DFT results

Y3CuAu3 in Imm2, no. 44; r2SCAN; real part of the dielectric function at 633 nm -11; imaginary relative permittivity (2nk) at 633 nm 14
SrIr2Sn2 in P4/nmm; r2SCAN; real part of the dielectric function at 633 nm -4.5; imaginary relative permittivity (2nk) at 633 nm 15
HfNi2Pd in P4/mmm; r2SCAN; real part of the dielectric function at 633 nm 17; imaginary relative permittivity (2nk) at 633 nm 43
Th6Sb3AsP2 in C2/m, no. 12; r2SCAN+rVV10; real part of the dielectric function at 633 nm 4.8; imaginary relative permittivity (2nk) at 633 nm 6.3
BaAuAl2 in R3m; r2SCAN; real part of the dielectric function at 633 nm -0.43; imaginary relative permittivity (2nk) at 633 nm 8.7
V3P in I-4, no. 82; r2SCAN; real part of the dielectric function at 633 nm 1.3; imaginary relative permittivity (2nk) at 633 nm 31
HfTiAl in P6_3/mmc, no. 194; r2SCAN; real part of the dielectric function at 633 nm 3.6; imaginary relative permittivity (2nk) at 633 nm 21
TiZnAl in P-6m2, no. 187; r2SCAN; real part of the dielectric function at 633 nm 2.6; imaginary relative permittivity (2nk) at 633 nm 15